Simulation summary

Formula; Space group; Theory; Result
Fe2CoGe; F-43m; r²SCAN; "absorption cross section per unit volume of a small sphere in water from 400 to 700 nm 15 μm²/μm³; absorption cross section per unit volume of a small sphere in water from 700 to 1350 nm 5.8 μm²/μm³"
ScAg3Y2Te6; C2/m; r2SCAN+rVV10; "occupied Te 5s band centre relative to the VBM -11.16 eV; per-atom electron population of the occupied Te(5p) states 4.7; occupied Te 5p band centre relative to the VBM -2.70 eV"